First-principles data

Q: What does TASK give for a single Si vacancy in the near-interface region of Si<sub>4</sub>O<sub>5</sub>N<sub>2</sub> on (001)-oriented Si (3.4 Å into the Si from interface 1, at a site bonded to 4 Si) (remark: one site in one model; one charge is only metastable; a nearby site is lower; a lower state of another sort isn't counted; the same calculation in HSE06 missed its lab check)?
A: The transition level above valence band of Si (+2/+1) is -0.42 eV.

Task: estimate the r2SCAN result for near-interface V_O in a HfO<sub>2</sub>/SiO<sub>2</sub>/Si(001) heterostructure (a-HfO<sub>2</sub>, 2.8 Å from interface 3 = 2nd SiO<sub>2</sub>/HfO<sub>2</sub> interface, 4×Hf coordination) (remark: one site in one model; a metastable level in HSE06; a nearby site is lower; a lower state of another sort isn't counted; the same calculation in HSE06 missed its lab check).
Answer: transition level above valence band of Si (+1/0) 0.13 eV

Task: estimate the r2SCAN result for an O vacancy with added H and OH near the interface of SiO2 on Si(001) (model 2) (Si side of interface 1, d = 0.8 Å) (remark: one site in one model; one charge is only metastable; a lower structure may be missing; its rebonding leaves an atom further out short of a bond; the same calculation in HSE06 missed its lab check).
Answer: transition level above valence band of Si (0/-1) 2.86 eV, transition level above valence band of Si (0/-2) 1.96 eV and transition level above valence band of Si (-1/-2) 1.06 eV

Q: What does HISS give for a Si vacancy–H complex near the Si<sub>3</sub>N<sub>4</sub>/Si(001) interface (Si side of interface 1, d = 1.2 Å) (remark: one site in one model; one charge is only metastable; the same calculation in HSE06 missed its lab check)?
A: The transition level above valence band of Si (-2/-3) is 2.89 eV.